Calculated properties

HfO2 in Pca21, Sc on Hf's site next to Ta on Hf's site, charge +1, spin 1/2, about C1 symmetry, nucleus: Sc with 7 O at 2.10 to 2.30 Å, part of the defect, 2.15 Å from the atom with the most spin by DD-PBE0 on HSE06 geometries (remark: not checked against measurements; the electron may be partly the host's own) => nuclear quadrupole coupling constant of ⁴⁵Sc -18.0 MHz
α-gallium(III) nitride, pair made of Sc incorporated on the Ga sublattice and Fe incorporated on the Ga sublattice (Sc(Ga)–Fe(Ga)), charge 0, spin 5/2, about C1 symmetry, nucleus: Sc with 4 N at 2.05 to 2.07 Å, part of the defect, 3.21 Å from the atom with the most spin by r2SCAN on HSE06 geometries (remark: not checked against measurements) => nuclear quadrupole coupling constant of ⁴⁵Sc -5.54 MHz